First-principles data

We ran PBEsol+DMFT on niobium vanadium fluoride (NbVF6) (space group Fm-3m, No. 225) (remark: not the ground state) and found that its largest persistent d-electron local moment in the paramagnet is 2.954 μ_B and its largest instantaneous d-shell magnetic moment is 3.001 μ_B. We ran PBEsol+DMFT on hafnium vanadium sulfide (Hf2VS6) (space group R-3, No. 148) (under 1 GPa pressure) and found that its largest persistent d-electron local moment in the paramagnet is 1.052 μ_B, its largest instantaneous d-shell magnetic moment is 1.911 μ_B and its quasi-particle mass in units of the bare band mass is 1.950. When CoNi intermetallic (space group P4/nmm, No. 129) is calculated with PBEsol+DMFT, the largest persistent d-electron local moment in the paramagnet is 0.861 μ_B, the largest instantaneous d-shell magnetic moment is 1.631 μ_B and the quasi-particle mass in units of the bare band mass is 2.243. When AlB2-type MnB2 (space group P6/mmm) is calculated with PBEsol+DMFT, the largest persistent d-electron local moment in the paramagnet is 1.826 μ_B and the largest instantaneous d-shell magnetic moment is 2.501 μ_B. We ran PBEsol+DMFT on Fe3Cu4 intermetallic (space group R3, No. 146) and found that its largest persistent d-electron local moment in the paramagnet is 1.926 μ_B, its largest instantaneous d-shell magnetic moment is 2.410 μ_B and its quasi-particle mass in units of the bare band mass is 4.587. We ran PBEsol+DMFT on TaMnIrNi (space group Pmmm) (on the lattice of VMnIrNi) and found that its largest persistent d-electron local moment in the paramagnet is 1.133 μ_B, its largest instantaneous d-shell magnetic moment is 2.185 μ_B and its quasi-particle mass in units of the bare band mass is 2.270. We ran PBEsol+DMFT on MnFeCoNi intermetallic (space group R3m, No. 160) and found that its largest persistent d-electron local moment in the paramagnet is 1.418 μ_B, its largest instantaneous d-shell magnetic moment is 2.312 μ_B and its quasi-particle mass in units of the bare band mass is 2.334. When HfCuIr2Co2Al2 (space group P-4m2, No. 115) is calculated with PBEsol+DMFT, the largest persistent d-electron local moment in the paramagnet is 0.254 μ_B, the largest instantaneous d-shell magnetic moment is 1.419 μ_B and the quasi-particle mass in units of the bare band mass is 1.452. We ran PBEsol+DMFT on corundum-type V2O3 (space group R-3c) and found that its largest persistent d-electron local moment in the paramagnet is 1.632 μ_B, its largest instantaneous d-shell magnetic moment is 2.063 μ_B and its quasi-particle mass in units of the bare band mass is 4.913. We ran PBEsol+DMFT on Zr10CrW (space group P-1) and found that its largest persistent d-electron local moment in the paramagnet is 0.768 μ_B, its largest instantaneous d-shell magnetic moment is 2.125 μ_B and its quasi-particle mass in units of the bare band mass is 1.093. We ran PBEsol+DMFT on chromium niobium nitride (CrNbN2) (space group Cm, No. 8) and found that its largest persistent d-electron local moment in the paramagnet is 2.593 μ_B and its largest instantaneous d-shell magnetic moment is 2.872 μ_B. When tantalum niobium carbide (Ta4Nb2C3) (space group P3m1, No. 156) is calculated with PBEsol+DMFT, the largest persistent d-electron local moment in the paramagnet is 0.055 μ_B, the largest instantaneous d-shell magnetic moment is 1.680 μ_B and the quasi-particle mass in units of the bare band mass is 1.029. When VSn intermetallic (space group P6/mmm, No. 191) (-1% isotropic strain within the (10-10) plane) is calculated with PBEsol+DMFT, the largest persistent d-electron local moment in the paramagnet is 0.484 μ_B, the largest instantaneous d-shell magnetic moment is 1.977 μ_B and the quasi-particle mass in units of the bare band mass is 1.539. When BaLuCuAlO5 (space group P4mm, No. 99) is calculated with PBEsol+DMFT, the largest persistent d-electron local moment in the paramagnet is 0.399 μ_B, the largest instantaneous d-shell magnetic moment is 0.845 μ_B and the quasi-particle mass in units of the bare band mass is 3.435. When Pt4NiCu5 (space group P4/mmm) is calculated with PBEsol+DMFT, the largest persistent d-electron local moment in the paramagnet is 0.425 μ_B, the largest instantaneous d-shell magnetic moment is 1.001 μ_B and the quasi-particle mass in units of the bare band mass is 1.207. We ran PBEsol+DMFT on TiCo intermetallic (space group Pm-3m, No. 221) (+1% isotropic strain within the (110) plane) and found that its largest persistent d-electron local moment in the paramagnet is 0.432 μ_B, its largest instantaneous d-shell magnetic moment is 1.625 μ_B and its quasi-particle mass in units of the bare band mass is 1.610. When IrMn3Ag2 intermetallic (space group Pm, No. 6) is calculated with PBEsol+DMFT, the largest persistent d-electron local moment in the paramagnet is 3.700 μ_B and the largest instantaneous d-shell magnetic moment is 3.828 μ_B. We ran PBEsol+DMFT on barium palladium oxide (Ba3PdO4) (space group R-3c, No. 167) and found that its largest persistent d-electron local moment in the paramagnet is 1.054 μ_B and its largest instantaneous d-shell magnetic moment is 1.284 μ_B. When Cr2Ga intermetallic (space group I4/mcm, No. 140) is calculated with PBEsol+DMFT, the largest persistent d-electron local moment in the paramagnet is 0.443 μ_B, the largest instantaneous d-shell magnetic moment is 2.046 μ_B and the quasi-particle mass in units of the bare band mass is 1.484. We ran PBEsol+DMFT on CoPtAs (space group F-43m) and found that its largest persistent d-electron local moment in the paramagnet is 0.420 μ_B, its largest instantaneous d-shell magnetic moment is 1.472 μ_B and its quasi-particle mass in units of the bare band mass is 1.693. When ordered Zr0.5Ti0.5Co (space group Fm-3m, No. 225) is calculated with PBEsol+DMFT, the largest persistent d-electron local moment in the paramagnet is 0.513 μ_B, the largest instantaneous d-shell magnetic moment is 1.617 μ_B and the quasi-particle mass in units of the bare band mass is 1.716. When SrNi2O3 (space group Cmmm) is calculated with PBEsol+DMFT, the largest persistent d-electron local moment in the paramagnet is 1.804 μ_B and the largest instantaneous d-shell magnetic moment is 1.858 μ_B. We ran PBEsol+DMFT on strontium nickelate (space group P63mc, No. 186) (-2.25% isotropic strain within the (11-20) plane) and found that its largest persistent d-electron local moment in the paramagnet is 0.022 μ_B and its largest instantaneous d-shell magnetic moment is 1.174 μ_B. We ran PBEsol+DMFT on lead copper tungsten oxide (Pb2CuWO6) (space group Fm-3m, No. 225) (at the lattice parameters of Pb2MnWO6) and found that its largest persistent d-electron local moment in the paramagnet is 0.923 μ_B and its largest instantaneous d-shell magnetic moment is 0.971 μ_B. When Mn2Ga5 intermetallic (space group P4/mbm, No. 127) (-4.5% (001) biaxial strain, out-of-plane dimension fixed) is calculated with PBEsol+DMFT, the largest persistent d-electron local moment in the paramagnet is 1.726 μ_B and the largest instantaneous d-shell magnetic moment is 2.487 μ_B. When Co2Ag2CuRh intermetallic (space group C2/m, No. 12) is calculated with PBEsol+DMFT, the largest persistent d-electron local moment in the paramagnet is 1.542 μ_B, the largest instantaneous d-shell magnetic moment is 1.842 μ_B and the quasi-particle mass in units of the bare band mass is 3.642. We ran PBEsol+DMFT on FeNi5 intermetallic (space group P4/mmm, No. 123) (+3% isotropic strain within the (001) plane) and found that its largest persistent d-electron local moment in the paramagnet is 2.310 μ_B and its largest instantaneous d-shell magnetic moment is 2.644 μ_B. When barium strontium copper oxide (Ba3SrCu2O6) (space group C2, No. 5) is calculated with PBEsol+DMFT, the largest persistent d-electron local moment in the paramagnet is 0.033 μ_B and the largest instantaneous d-shell magnetic moment is 0.866 μ_B. We ran PBEsol+DMFT on Ir4CoAl5 intermetallic (space group P4/mmm, No. 123) (-1.2% isotropic strain within the (001) plane) and found that its largest persistent d-electron local moment in the paramagnet is 0.353 μ_B, its largest instantaneous d-shell magnetic moment is 1.361 μ_B and its quasi-particle mass in units of the bare band mass is 1.388. When TiMo3 intermetallic (space group Fm-3m, No. 225) (under 5 GPa pressure) is calculated with PBEsol+DMFT, the largest persistent d-electron local moment in the paramagnet is 0.062 μ_B, the largest instantaneous d-shell magnetic moment is 1.761 μ_B and the quasi-particle mass in units of the bare band mass is 1.111. We ran PBEsol+DMFT on Ni6IrCo intermetallic (space group P4/mmm, No. 123) and found that its largest persistent d-electron local moment in the paramagnet is 1.468 μ_B, its largest instantaneous d-shell magnetic moment is 1.806 μ_B and its quasi-particle mass in units of the bare band mass is 2.578. We ran PBEsol+DMFT on VPd5Te (space group P4/mmm) (+1.5% uniaxial strain along [001], other dimensions held) and found that its largest persistent d-electron local moment in the paramagnet is 2.141 μ_B and its largest instantaneous d-shell magnetic moment is 2.652 μ_B.